We ran rVV10 on C6H10N4O (space group P-1) and found that its CBM effective mass is 2.62 m0.